| crystal | system | functional | remark | mixing enthalpy ΔH_mix with respect to In₆TeSe₃S₂ and Al₆TeSe₃S₂ in the same 2D structure [meV atom⁻¹] |
|---|---|---|---|---|
| AlIn₅TeSe₃S₂ | ultrathin sheet | GGA-PBE | doubtful: it includes the strain energy of another functional's geometry | -6.889 |